compound & space group & functional & remark & formation energy [eV atom⁻¹] \\
\hline
MoAl & P4/nmm, no. 129 & DFT (r2SCAN) & - & -0.25 \\
MoPt₂Ge₃ & Pmc2₁, no. 26 & SOGGA & doubtful: it includes the strain energy of another functional's geometry & -0.46 \\
Ni₃Ag₅Au₄In₄ & P4̄3m, no. 215 & DFT-PBEsol & - & -0.04 \\
SiC₂N₄ & Pn3̄m, no. 224 & DFT (LDA) & doubtful: it includes the strain energy of another functional's geometry & -0.35 \\
U4ReOsAl6 & P-3m1 & DFT-PBEsol & - & -0.11 \\
Zr₂Nb₂Ru & R3m, no. 160 & DFT-PBEsol & - & -0.15 \\
Hf2Ta2V3C7 & R3m & r2SCAN+SOC & doubtful: it includes the strain energy of another functional's geometry & -0.74 \\
K₂LiAlP₂ & Ibam, no. 72 & DFT (r2SCAN) & - & -0.79 \\
Cd2OSe & I-42d & r2SCAN+D4 & - & -0.93 \\
InGaB₄As₆ & Cm, no. 8 & SCAN+rVV10 & doubtful: it includes the strain energy of another functional's geometry & 0.00 \\
Sr₃Pd₂Al₉ & Immm, no. 71 & hybrid DFT (HSE06) & - & -0.47 \\
Mg2CdSe3 & Cc & SevenNet-l3i5 (machine-learned potential) & - & -1.03 \\
In₃AlP₂SbAs & Cm, no. 8 & DFT (r2SCAN) & - & -0.36 \\
Al₄GaN₃As₂ & P1, no. 1 & hybrid DFT (HSE06) & - & -0.74 \\
AuCuSi & F4̄3m, no. 216 & DFT (r2SCAN) & - & 0.03 \\
Ca₂Pd & P6̄2m, no. 189 & DFT (LDA) & doubtful: it includes the strain energy of another functional's geometry & -0.53 \\
Mg₂Pb₃S₃Se₂ & R3̄m, no. 166 & DFT-PBEsol & - & -0.83 \\
V₅Al & Cmmm, no. 65 & r2SCAN+D3(BJ) & - & -0.13 \\
Y4PdNi & C2/c & DFT-PBEsol & - & -0.38 \\
Ga₄TeSe₃ & P6₃mc, no. 186 & r2SCAN+D3(BJ) & - & -0.59 \\
Bi₂ScAlO₆ & R3, no. 146 & SevenNet-0 (machine-learned potential) & - & -2.26 \\
Pd₂Te₃ & R3̄m, no. 166 & DFT-PBEsol & - & -0.35 \\
Ta2W3Mo4 & P-3m1 & r2SCAN+SOC & doubtful: it includes the strain energy of another functional's geometry & -0.13 \\
LaAu & Pnma, no. 62 & DFT-PBEsol & - & -0.80 \\
Hf2ScPt2Ag3 & Amm2 & rev-vdW-DF2 & doubtful: it includes the strain energy of another functional's geometry & -0.63 \\
K₂CeCuAgS₄ & Cm, no. 8 & DFT-PBEsol & - & -1.16 \\
Sr₃NiAl₃Ge₂ & P6̄2m, no. 189 & DFT-PBEsol & - & -0.42 \\
Hf5ZrMnZn5 & Imm2 & DFT (r2SCAN) & - & -0.22 \\
CaPt2GeSi & P4/nmm & PET-OMAD-S (machine-learned potential) & - & -0.91 \\
ZnHg₂Te₃ & Cmc2₁, no. 36 & MACE-MPA-0+D3(BJ) (machine-learned potential) & - & -0.19 \\
Nb₅Mo₄Ru & P4/mmm, no. 123 & hybrid DFT (HSE06) & doubtful: it includes the strain energy of another functional's geometry & -0.22 \\
Ga₄B₂P₄SbAs & C222, no. 21 & r2SCAN+rVV10 & doubtful: it includes the strain energy of another functional's geometry & -0.13 \\